- tetragonal Ca4Mg5Sc [P4/mmm]: r2SCAN meta-GGA DOS within ~0.2 eV of E_F 0.872 states/eV per atom